Simulation summary

zinc-blende gallium(III) arsenide, zinc-gallium pair (ZnGa–GaAs), charge 0, spin 1/2, about Cs symmetry, nucleus: As with 4 Ga at 2.45 to 2.46 Å, 8.03 Å from the atom with the most spin, mean of 2 alike by r2SCAN on HSE06 geometries (remark: probably depends on the cell's size; rough, as it's sensitive to the k-mesh) => ⁷⁵As nuclear quadrupole coupling constant -7.63 MHz